formula, space group, system, method, remark, result
Ti2Te, I4/mmm, "neutral Te vacancy, 27-atom cell", HSE06, -, density of states within about 0.4 eV of the Fermi energy 0.725 states/eV per atom
Mn2ZnO6, P-31m, "neutral copper interstitial (Cu_i), supercell size: 27 atoms", MS-PBEl, "doubtful: the run may have ended in a false, metastable or unconverged electronic or spin state", density of states within about 0.4 eV of the Fermi energy 0.410 states/eV per atom; near-EF spin polarization 66.02 %; net spin magnetization integrated over the cell 15.42 μB; largest on-site spin moment 2.627 μB
Mg2GaGe, P21/m, -, SG4, -, density of states within about 0.4 eV of the Fermi energy 0.268 states/eV per atom
Sr3Zn8Ga3, C2/m, "neutral boron interstitial (B_i), supercell size: 28 atoms", r2SCAN+SOC, -, density of states within about 0.4 eV of the Fermi energy 0.376 states/eV per atom